Computed values

We ran r2SCAN on LaScTeO6 (P-31c) and found that its vibrational free energy F$_{vib}$ at T = 50 K is 68 meV per atom, its vibrational free energy F$_{vib}$ at T = 100 K is 66 meV per atom, its vibrational free energy F$_{vib}$ at T = 200 K is 57 meV per atom, its vibrational free energy F$_{vib}$ at T = 298 K is 40 meV per atom, its vibrational free energy F$_{vib}$ at T = 600 K is -46 meV per atom and its vibrational free energy F$_{vib}$ at T = 1000 K is -215 meV per atom.
When Cu$_{2}$ZnSnTe$_{2}$Se$_{2}$ (Fmm2) is calculated with r²SCAN+rVV10, the vibrational free energy F$_{vib}$ at T = 50 K is 23 meV per atom, the vibrational free energy F$_{vib}$ at T = 100 K is 17 meV per atom, the vibrational free energy F$_{vib}$ at T = 200 K is -8 meV per atom, the vibrational free energy F$_{vib}$ at T = 298 K is -44 meV per atom, the vibrational free energy F$_{vib}$ at T = 600 K is -199 meV per atom and the vibrational free energy F$_{vib}$ at T = 1000 K is -465 meV per atom.
When Fe$_{2}$InSnO$_{6}$ (P1) is calculated with r²SCAN+U, the vibrational free energy F$_{vib}$ at T = 50 K is 63 meV per atom, the vibrational free energy F$_{vib}$ at T = 100 K is 62 meV per atom, the vibrational free energy F$_{vib}$ at T = 200 K is 54 meV per atom, the vibrational free energy F$_{vib}$ at T = 298 K is 38 meV per atom, the vibrational free energy F$_{vib}$ at T = 600 K is -48 meV per atom and the vibrational free energy F$_{vib}$ at T = 1000 K is -218 meV per atom.
When SrMgSn (Pnma) is calculated with r2SCAN, the vibrational free energy F$_{vib}$ at T = 50 K is 24 meV per atom, the vibrational free energy F$_{vib}$ at T = 100 K is 18 meV per atom, the vibrational free energy F$_{vib}$ at T = 200 K is -6 meV per atom, the vibrational free energy F$_{vib}$ at T = 298 K is -42 meV per atom, the vibrational free energy F$_{vib}$ at T = 600 K is -194 meV per atom and the vibrational free energy F$_{vib}$ at T = 1000 K is -457 meV per atom.